Calculated properties

We ran PBEsol on the (100) face of tetragonal Ir1 Si3 U1 in I4mm (t_film = 8.2 Å) and found that its work function φ is 4.2 eV.

When a neutral vacant Ni site (Vac_Ni) (site 2 of 3) in tetragonal Fe4 Ni3 Pt1 in P4/mmm (32-atom supercell, elemental reference states) is calculated with BEEF-vdW (remark: doubtful: it includes the strain energy of another functional's geometry), the energy of formation is 1.7 eV.